DFT results

We ran HSE06 hybrid DFT on BaGa2GeO6 (R-3) (R-3 order with 33% unlike pairs) and found that its total energy with respect to the R-3 configuration with 67% unlike-atom pairs is 83.02 meV atom⁻¹.